Calculated properties

| compound | case | functional | remark | result |
|---|---|---|---|---|
| reaction Al(CH3CH(CH2)CH3)(Cp)* → Al(CH3CH(CH2)CH3)* + (Cp)* on Al-terminated Al3Ta(110) | - | r²SCAN+rVV10//rev-vdW-DF2 | the same calculation in rev-vdW-DF2 missed its lab check | reaction barrier measured from the adsorbed reactant 0.62 eV |
| amorphous SiO2 with 4.1×10¹⁴ OH/cm² | ethanethiol adsorbed, A = 1.45 nm² per cell | ωB97M-V//r²SCAN+rVV10 | not checked against measurements; one patch of a glass that a learned potential made; the slab has a lower form | molecular ΔE_ads (negative for binding) -0.79 eV |